Computed values

Formula; Symmetry; System; experimental value; Method; Remark; Result
Nb2AsP; Imm2; (100) surface, 8.4 Å film; -; DFT-PBEsol; -; theoretical bandgap 0.00 eV
HfW2ZrSi4; Pm, No. 6; -; -; DFT-PBEsol; -; formation energy per atom -0.46 eV atom⁻¹
RuAl2(110) surface; I4/mmm, No. 139; 13.4-Å-thick slab; -; PET-MAD-S 1.6 (machine-learned potential); -; γ_surf 1.86 J/m²
RuNiGe2(100) surface; P21, No. 4; 4.7-Å-thick slab; -; DFT-PBE; -; density of states within about 0.2 eV of the Fermi energy 0.505 states/eV per atom
Ni6Ge2P; P-62m, No. 189; -; -; DFT-PBEsol; -; cell volume per atom 11.3 Å^3/atom
LiCuBr2; Pmn21, No. 31; substitutional Cd impurity at the Cu site (Cd_Cu), dopant: Cd, 12.5%; -; DFT-PBEsol; doubtful; theoretical widest DOS gap near the Fermi level EF 0.783 eV
HfZrO4; Cmmm; (100) surface, 6.9 Å film; -; DFT-PBE; -; γ_surf 0.73 J/m²
BiInS3; -; substitutional Sn impurity at the In site (Sn_In) in a sheet, substituted fraction x = 1/7; -; DFT-PBEsol; -; "lattice parameter a 3.891 Å; thickness excluding van der Waals radii 6.326 Å; doped-site bond distance d_avg, averaged over the 6 nearest neighbours 2.731 Å; areal strain based on area per atom 0.150 %"
PdNiSi2; Pmn21; neutral Si vacancy (site 2 of 2), 32-atom cell; -; DFT-PBEsol; -; density of states within about 0.4 eV of the Fermi energy 0.274 states/eV per atom
L12 TaCo3(111) surface; Pm-3m, No. 221; 8.3-Å-thick slab; -; SevenNet-0 (machine-learned potential); -; γ_surf 1.95 J/m²
ScAlBr5Cl; P1; -; -; DFT-PBE; -; "mass density 3.849 g cm⁻³; mean distance to the closest neighbouring atom 2.495 Å; lattice parameter a 6.535 Å; cell length b 6.539 Å; c-axis length 6.954 Å; average distance from Cl to its 2 nearest neighbors 2.457 Å"
BP; -; (110) film, about 10 Å thick, with N for the outermost P; -; WC; -; IP 4.91 eV
SnSiGe2O8; P-1; -; -; rigid-ion Morse (force field); -; bulk modulus K 270 GPa
CuZn2GaS4; I-42m, No. 121; substitutional Ag impurity at the Zn site (Ag_Zn), substituted fraction x = 1/8; -; MACE-MPA-0 (machine-learned potential); -; ΔE_sub 1.61 eV
CdBiS2Cl(001) surface; Pnma, No. 62; 18.8-Å-thick slab; -; HSE06@PBE; -; conduction band minimum below the vacuum level 3.75 eV
MgCd2SeTe2; Cm; (010) surface, 9.0 Å film; -; LAK; -; conduction band minimum below the vacuum level 3.56 eV
Al5P2As3; Cm, No. 8; -; -; DFT-PBEsol; -; cell volume per atom 21.9 Å^3/atom
IrPdGe2; Pmc21; (010) surface, 12.4 Å film; -; PET-OMat-S (machine-learned potential); -; γ_surf 1.32 J/m²
MgZnO2(001) surface; I41/amd, No. 141; 6.4-Å-thick slab; -; rigid-ion Morse (force field); -; γ_surf 1.06 J/m²
MgZnAl4O8; F-43m; -; -; rigid-ion Morse (force field); -; "Voigt–Reuss–Hill shear modulus 83.64 GPa; Young's modulus E in the Hill approximation 222.6 GPa; maximum phonon frequency at Γ (simulation cell) 951.5 cm-1; E_mix (ref. ZnAl2O4 and MgAl2O4, both Fd-3m) 0.031 meV per atom; VRH Poisson's ratio 0.331; polycrystalline P-wave velocity 8.946 km/s"
PbSn(100) surface; Pmma, No. 51; 11.8-Å-thick slab; -; DFT-PBEsol; -; vacuum work function 4.23 eV
Al2InGaO6; R3; -; -; DFT-PBEsol; -; formation energy per atom -2.44 eV atom⁻¹
KMgAs; Pmmn, No. 59; neutral K vacancy defect (v_K), biaxial ε∥ = -3%, (100) plane in the ordered lattice's basis, cell size 24 atoms; -; DFT-PBE; doubtful: the moment doesn't fit the electron count, so bands are partly filled on this k-mesh; "total spin magnetic moment of the cell 0.772 μB; maximum atom-resolved spin moment 0.045 μB"
Li4Zn3CdP4; P-43m, No. 215; -; -; PET-OMAD-S+D3(BJ) (machine-learned potential); -; formation energy per atom -0.54 eV atom⁻¹
zirconium disulphide (ZrS2); -; free-standing 2D crystal, biaxially strained in-plane by -0.75%; -; DFT-HSE06; -; conduction band minimum below the vacuum level 5.10 eV
Ta2O5; Cmmm; (010) surface, 19.5 Å film; bulk Ta2O5 (phase not stated): band gap = 4.0 eV (approximate); PBE0@PBE; -; theoretical bandgap 3.45 eV
In2PSb(11-20) surface; R3m, No. 160; 8.8-Å-thick slab; -; DFT-PBE; -; IP 4.84 eV
cesium monoxide (Cs2O); -; (11-20) surface slab, thickness t ≈ 8 Å; -; DFT-PBE; -; IP 2.03 eV
LiNbO3-type ZnGeO3; R3c; -; -; DFT-PBEsol; -; "lattice parameter a 5.035 Å; c-axis length 13.09 Å"
SrCaPBr; -; (110) surface slab, around 9 Å in thickness, indices relative to the ordered structure's axes, outermost Ca exchanged for Zn; -; DFT-PBEsol; -; "mean distance to the closest neighbouring atom 2.925 Å; thickness excluding van der Waals radii 6.353 Å; nearest-neighbour separation between a substitutional atom and the host film 2.928 Å"
InGa3Se3S; P3m1, No. 156; -; -; DFT-HSE06; -; "theoretical widest DOS gap near the Fermi level EF 1.564 eV; theoretical energy separation between the highest filled and lowest empty states 1.564 eV"
strontium digallide (SrGa2); P6/mmm, No. 191; neutral Sr vacancy defect (v_Sr), 24-atom supercell, Ga-rich conditions; -; DFT-r2SCAN; doubtful; E_form 1.65 eV